First-principles data

AlCuPt₂ (Cmmm, #65)
functional: RPA@r²SCAN
formation enthalpy: -0.7 eV/atom

Nb4S3Se5 (P3m1)
functional: rVV10
formation enthalpy: -0.9 eV/atom

Ca₆S₅ (C2/m, #12)
functional: DFT (LDA)
remark: doubtful: it includes the strain energy of another functional's geometry
formation enthalpy: -2.1 eV/atom

ZnBaAsH (P3m1, #156)
functional: AM05
formation enthalpy: -0.8 eV/atom